[MACE-MPA-0 (machine-learned potential)] dolomite-type C2MgO6Sr: cell volume per atom = 11.9 A^3/atom
[spline MEAM (force field)] BC8 silicon, +0.5% biaxial strain in the (110) plane (remark: without LO-TO splitting): highest-frequency Γ mode without LO–TO splitting = 575 cm⁻¹; vs lab value: unstrained Si (diamond, Fd-3m): highest zone-centre phonon 519.5 cm⁻¹ (Raman)
[PBEsol+DMFT] Cu2Ni (Cmcm): theoretical band gap = 0.00 eV
[HISS] Cu2CdSnSSe3 (Cm), +2% uniaxial strain along [010]: theoretical band gap = 1.29 eV
[GGA-PBEsol] Ba4GeP (P4/mmm) (remark: without LO-TO splitting): highest-frequency Γ mode without LO–TO splitting = 190 cm⁻¹
[HSE06 hybrid DFT] Ba4MgSe5 (R-3m): theoretical lowest direct bandgap = 2.975 eV
[optB88-vdW] K7TaO6 (R3): theoretical lowest direct bandgap = 2.113 eV
[GGA-PBEsol] Al3Ti2W (Cmmm) (remark: without LO-TO splitting): highest-frequency Γ mode without LO–TO splitting = 339 cm⁻¹
[Stillinger-Weber (force field)] Cd3SSe2TeZn (Cm), +2% uniaxial strain along [010]: min. optical phonon freq. at Γ (imag. as negative) = 66.92 cm⁻¹
[SG4] Br3PSr3 (Pm-3m): formation energy per atom = -1.81 eV/atom
[RS-DDH] BaNbO6ScSr (Cm): theoretical lowest direct bandgap = 4.874 eV
[HSE06 hybrid DFT] AlGa5P4Sb2 (Pmm2), +1.5% biaxial strain in the (001) plane, other dimensions held (remark: without LO-TO splitting): highest-frequency Γ mode without LO–TO splitting = 401 cm⁻¹